Computed values

I4mm Pb2ZrTiO6(110) [perovskite (100)] on Pbam Bi2Al4O9(001) by r²SCAN+rVV10 → work of separation 0.99 J/m², minimum atom–atom distance between film and substrate 2.16 Å, interface dipole Δ 1.04 eV